We ran DFT-LDA on sulfur substituting for bromine (S_Br) in cubic K₂PtBr₆ (substitution level 1/24) and found that its substitution energy E_sub is 2.07 eV. When 2H-NbSe₂ is calculated with DFT-LDA, the N(E) within ~0.2 eV of EF is 0.858 states/eV per atom. We ran DFT (PBE) on neutral gallium on the antimony site (Ga_Sb) (next to 6 Li and 5 Zn) in Li₂Zn₂GaSb [#6] (36-site supercell, all Δμ = 0 relative to the elemental phases) and found that its energy of formation is 0.42 eV. We ran optB88-vdW on the (100) surface plane of ZrS₂ [#29] (6.4 Å slab) and found that its electron affinity (EA) is 3.46 eV. We ran PBE+D3(BJ) on the (112̄0) surface plane of CuPt-ordered In₀.₅Ga₀.₅Sb (9.1 Å slab) and found that its electron affinity (EA) is 3.96 eV. When B2 CoFe is calculated with AM05 (remark: doubtful), the N(E) within ~0.4 eV of EF is 0.678 states/eV per atom and the spin polarisation in the vicinity of the Fermi level is -57.34 %. When a neutral oxygen monovacancy (V_O) in ordered Mg₀.₅Zn₀.₅O [#166] (28-site supercell, all Δμ = 0 relative to the elemental phases) is calculated with DFT (r2SCAN), the energy of formation is 5.70 eV. When Sb substituting for Se in W3MoS7Se [P3m1] (1 in 4) is calculated with PBE+D3(BJ), the a-axis lattice constant is 3.167 Å, the lattice constant c is 24.53 Å, the average distance from the impurity site to the 3 nearest atoms is 2.772 Å and the relative change in volume per atom is 0.576 %. When the (010) surface plane of KSb [#14] (7.1 Å slab) is calculated with PBE+D3, the electron affinity (EA) is 2.92 eV. When a neutral P-on-Al antisite in GaAlP2 [R3m] (28-atom cell, from the pure elements) is calculated with PET-OMat-S (machine-learned potential), the energy of formation is 3.00 eV. We ran r2SCAN+rVV10 on ZrSnSe₄ [#82] and found that its electron effective mass is 0.63 m₀. We ran vdW-DF-cx on antimony substituting for tungsten (Sb_W) in a sheet of WSeTe (substitution level 1/12) and found that its maximum atom-resolved spin moment is 0.106 μB. When tin substituting for antimony (Sn_Sb) in In₃As₂Sb [#156] (substitution level 1/4) is calculated with PBEsol+D3 (remark: doubtful: it includes the strain energy of another functional's geometry), the substitution energy E_sub is 0.54 eV. When the (11-20) surface of InGa2AlSb4 [R3m] (8.8 Å film) is calculated with r2SCAN+rVV10 (remark: doubtful: it includes the strain energy of another functional's geometry), the E_surf is 0.62 J m⁻². We ran DFT-LDA on the (10-10) surface of ScInN2 [R-3m] (4.7 Å film) and found that its work function is 3.71 eV. When TaW₂ZrSe₅S₃ [#6] is calculated with r2SCAN+D3(BJ), the ρ_calc is 7.434 g/cm^3, the average nearest-neighbor distance is 2.494 Å, the a-axis lattice constant is 5.874 Å, the cell length b is 3.366 Å, the lattice constant c is 12.78 Å and the β angle of the conventional unit cell is 91.25 °.